Computed values

amorphous In-Ga oxide (In:Ga = 1:2), Ga atom (bonded to 5 O at 1.84 to 2.18 Å), defect-free, quenched sample 4 by HSE06 on r²SCAN geometries (remark: such values missed their lab check; a learned potential made the glass) => ⁷¹Ga quadrupole coupling constant (C_Q) -18.9 MHz
a-Ga-Zn-O (cation ratio Ga:Zn = 5:1), Ga atom (bonded to 5 O at 1.87 to 2.14 Å), melt-quench model no. 7, without defects by DFT-r2SCAN (remark: such values missed their lab check; a learned potential made the glass) => ⁷¹Ga quadrupole coupling constant (C_Q) -10.1 MHz, asymmetry η<sub>Q</sub> of the quadrupole coupling tensor 0.31
amorphous In-Ga oxide (In:Ga = 2:1), Ga atom (bonded to 6 O; 3.74 Å from the defect) at an O vacancy holding two H (charge +2; as one H on metal and a hydroxyl; the missing O was bonded to 2 In and 2 Ga; nearest metals Ga at 1.9 Å, In at 2.2 Å, In at 2.3 Å, Ga at 3.3 Å and Ga at 3.5 Å) by DFT-r2SCAN (remark: such values missed their lab check; a learned potential made the glass) => ⁷¹Ga quadrupole coupling constant (C_Q) -20.2 MHz, asymmetry η<sub>Q</sub> of the quadrupole coupling tensor 0.77
amorphous indium gallium zinc oxide with an atomic ratio of In:Ga:Zn = 4:1:1, Ga atom (bonded to 4 O at 1.83 to 1.86 Å), melt-quench model no. 7, without defects by DFT-r2SCAN (remark: such values missed their lab check; a learned potential made the glass) => ⁷¹Ga quadrupole coupling constant (C_Q) 6.8 MHz, asymmetry η<sub>Q</sub> of the quadrupole coupling tensor 0.80
amorphous Ga-Zn oxide (Ga:Zn = 1:2), Ga atom (bonded to 4 O at 1.79 to 1.88 Å), defect-free, quenched sample 3 by DFT-r2SCAN (remark: such values missed their lab check; a learned potential made the glass; the sign means little, as η is near 1) => ⁷¹Ga quadrupole coupling constant (C_Q) -14.3 MHz, asymmetry η<sub>Q</sub> of the quadrupole coupling tensor 0.96
amorphous In-Ga-Zn oxide (In:Ga:Zn = 1:3:2), Ga atom (bonded to 5 O at 1.86 to 2.10 Å), defect-free, quenched sample 6 by DFT-r2SCAN (remark: such values missed their lab check; a learned potential made the glass) => ⁷¹Ga quadrupole coupling constant (C_Q) -16.4 MHz, asymmetry η<sub>Q</sub> of the quadrupole coupling tensor 0.60
amorphous indium gallium zinc oxide with an atomic ratio of In:Ga:Zn = 2:3:1, Ga atom (bonded to 4 O; 2.90 Å from the defect) at an O vacancy with one H 2.9 Å away (charge -1; as H on metal; the missing O was bonded to 1 In and 2 Ga; the metals nearest to the vacant site are Ga at 1.4 Å, Ga at 1.6 Å, In at 2.2 Å, Ga at 2.8 Å and Ga at 3.5 Å) by HSE06 on r²SCAN geometries (remark: such values missed their lab check; a learned potential made the glass; metals trap two of the electrons, and in HSE06 such forms are almost never as stable as charge +1) => ⁷¹Ga quadrupole coupling constant (C_Q) -18.4 MHz
a-Ga-Zn-O (cation ratio Ga:Zn = 2:1), Ga atom (bonded to 4 O at 1.82 to 1.86 Å) (the 2nd highest in coupling of 4 such), melt-quench model no. 8, without defects by DFT-r2SCAN (remark: such values missed their lab check; a learned potential made the glass) => ⁷¹Ga quadrupole coupling constant (C_Q) 12.5 MHz, asymmetry η<sub>Q</sub> of the quadrupole coupling tensor 0.56
amorphous form of Ga<sub>2</sub>O<sub>3</sub>, Ga atom (bonded to 4 O; 3.25 Å from the defect) at interstitial H (charge +1; as a hydroxyl; nearest metals Ga at 2.4 Å, Ga at 2.5 Å, Ga at 3.0 Å, Ga at 3.1 Å and Ga at 3.2 Å) by DFT-r2SCAN (remark: such values missed their lab check; a learned potential made the glass) => ⁷¹Ga quadrupole coupling constant (C_Q) 11.1 MHz, asymmetry η<sub>Q</sub> of the quadrupole coupling tensor 0.15
amorphous InGaZnO4 (cooled at 3 K/ps), Ga atom (bonded to 4 O; 3.42 Å from the defect) at an O vacancy (charge 0; the missing O was bonded to 2 In and 2 Zn; nearest metals In at 1.9 Å, In at 1.9 Å, Zn at 2.2 Å, Zn at 2.3 Å and Ga at 3.4 Å) by HSE06 on r²SCAN geometries (remark: such values missed their lab check; a learned potential made the glass) => ⁷¹Ga quadrupole coupling constant (C_Q) -16.6 MHz
amorphous In-Ga oxide (In:Ga = 3:1), Ga atom (bonded to 4 O; 3.92 Å from the defect) at an O vacancy (charge 0; the missing O was bonded to 3 In; nearest metals In at 1.6 Å, In at 2.2 Å, In at 2.6 Å, In at 2.8 Å and Ga at 3.0 Å) by DFT-r2SCAN (remark: such values missed their lab check; a learned potential made the glass) => ⁷¹Ga quadrupole coupling constant (C_Q) 11.4 MHz, asymmetry η<sub>Q</sub> of the quadrupole coupling tensor 0.68
amorphous indium gallium zinc oxide with an atomic ratio of In:Ga:Zn = 10:1:1, Ga atom (bonded to 4 O; 3.72 Å from the defect) at an O vacancy (charge +2; the missing O was bonded to 2 In and 1 Zn; nearest metals Zn at 1.7 Å, In at 2.5 Å, In at 2.6 Å, In at 3.4 Å and In at 3.5 Å) by LAK on r²SCAN geometries (remark: such values missed their lab check; a learned potential made the glass) => ⁷¹Ga quadrupole coupling constant (C_Q) 13.9 MHz
amorphous In-Ga-Zn oxide (In:Ga:Zn = 1:4:1), Ga atom (bonded to 4 O; 3.54 Å from the defect) at an O vacancy holding one H (charge -1; as H on metal; the missing O was bonded to 3 Ga; nearest metals Ga at 1.7 Å, Ga at 1.7 Å, Ga at 1.7 Å, Ga at 3.5 Å and Ga at 3.7 Å) by DFT-r2SCAN (remark: such values missed their lab check; a learned potential made the glass; metals trap two of the electrons, and in HSE06 such forms are almost never as stable as charge +1) => ⁷¹Ga quadrupole coupling constant (C_Q) -20.7 MHz, asymmetry η<sub>Q</sub> of the quadrupole coupling tensor 0.23
amorphous In-Ga oxide (In:Ga = 1:5), Ga atom (bonded to 4 O at 1.83 to 1.95 Å), defect-free, quenched sample 7 by DFT-r2SCAN (remark: such values missed their lab check; a learned potential made the glass) => ⁷¹Ga quadrupole coupling constant (C_Q) 25.9 MHz, asymmetry η<sub>Q</sub> of the quadrupole coupling tensor 0.38
amorphous indium gallium zinc oxide with an atomic ratio of In:Ga:Zn = 3:2:1, Ga atom (neighbours O at 1.82, 1.83 and 1.88 Å; H at 1.67 Å; nearest metal Ga at 2.78 Å; 1.67 Å from the defect) at an O vacancy holding one H (charge -1; as H on metal; the missing O was bonded to 2 In and 2 Ga; nearest metals Ga at 1.7 Å, Ga at 1.9 Å, In at 2.9 Å, In at 3.4 Å and In at 3.4 Å) by LAK on r²SCAN geometries (remark: such values missed their lab check; a learned potential made the glass; it may ionize in a larger cell; metals trap two of the electrons, and in HSE06 such forms are almost never as stable as charge +1; includes a lasting rearrangement of the glass) => ⁷¹Ga quadrupole coupling constant (C_Q) -23.3 MHz, asymmetry η<sub>Q</sub> of the quadrupole coupling tensor 0.60
amorphous indium gallium zinc oxide with an atomic ratio of In:Ga:Zn = 1:1:2, Ga atom (bonded to 4 O; to 5 O without the defect; 2.81 Å from the defect) at interstitial H (charge -1; as a hydroxyl; nearest metals Zn at 2.5 Å, Ga at 2.5 Å, Zn at 2.6 Å, Ga at 2.7 Å and Zn at 2.8 Å) by DFT-r2SCAN (remark: such values missed their lab check; a learned potential made the glass; metals trap two of the electrons, and in HSE06 such forms are almost never as stable as charge +1; includes a lasting rearrangement of the glass) => ⁷¹Ga quadrupole coupling constant (C_Q) 20.1 MHz, asymmetry η<sub>Q</sub> of the quadrupole coupling tensor 0.61
amorphous Ga-Zn oxide (Ga:Zn = 1:1), Ga atom (bonded to 4 O at 1.81 to 1.88 Å) (the higher in coupling of 2 such), defect-free, quenched sample 7 by DFT-r2SCAN (remark: such values missed their lab check; a learned potential made the glass) => ⁷¹Ga quadrupole coupling constant (C_Q) 16.5 MHz, asymmetry η<sub>Q</sub> of the quadrupole coupling tensor 0.31
amorphous In-Ga-Zn oxide (In:Ga:Zn = 2:1:2), Ga atom (bonded to 4 O; to 5 O without the defect; 2.05 Å from the defect) at an O vacancy holding one H (charge +1; as H on metal; the missing O was bonded to 2 In and 1 Ga; nearest metals In at 2.0 Å, Ga at 2.0 Å, In at 2.1 Å, Ga at 3.2 Å and Zn at 3.6 Å) by HSE06 on r²SCAN geometries (remark: such values missed their lab check; a learned potential made the glass; includes a lasting rearrangement of the glass) => ⁷¹Ga quadrupole coupling constant (C_Q) 22.2 MHz
amorphous indium gallium zinc oxide with an atomic ratio of In:Ga:Zn = 2:1:1, Ga atom (with a share of the trapped electrons; neighbours O at 1.85, 1.87 and 1.90 Å; nearest metal In at 2.80 Å; 1.52 Å from the defect) at an O vacancy with one H 2.1 Å away (charge -1; as H on metal; the missing O was bonded to 2 In and 1 Ga; the metals nearest to the vacant site are Ga at 1.5 Å, In at 1.7 Å, In at 2.3 Å, Ga at 3.8 Å and In at 3.9 Å) by LAK on r²SCAN geometries (remark: such values missed their lab check; a learned potential made the glass; metals trap two of the electrons, and in HSE06 such forms are almost never as stable as charge +1) => ⁷¹Ga quadrupole coupling constant (C_Q) -8.9 MHz, asymmetry η<sub>Q</sub> of the quadrupole coupling tensor 0.53
amorphous indium gallium zinc oxide with an atomic ratio of In:Ga:Zn = 1:2:1, Ga atom (bonded to 4 O at 1.81 to 1.88 Å), melt-quench model no. 7, without defects by HSE06 on r²SCAN geometries (remark: such values missed their lab check; a learned potential made the glass) => ⁷¹Ga quadrupole coupling constant (C_Q) 8.9 MHz